Calculated properties

Calculations on Na on B's site in BN (F-43m) (charge -2, no free-carrier scattering, 1e20 defects/cm³) with r2SCAN + T-matrix and Boltzmann transport (remark: this method missed its lab check on dopants that give free carriers; the defect's scattering is probably a little low) yield a κL reduction at 300 K of 58 % and a defect-induced thermal resistivity at 300 K of 1.7 m K/kW.
With PBEsol (partly with r2SCAN force constants) + T-matrix and Boltzmann transport, we obtain for the point defect Ni_i in GaN (gallium nitride) (charge state +2, 2 unpaired electrons, free-carrier scattering neglected, defect concentration 1 × 10²⁰ cm⁻³, directionally averaged) (remark: the same calculation in r2SCAN missed its lab check on dopants that give free carriers; the defect's scattering is probably a little low; leaves out scattering by the defect's spin or reorientation) a κL reduction at 300 K of 53 % and a defect-induced thermal resistivity at 300 K of 5.1 m K/kW.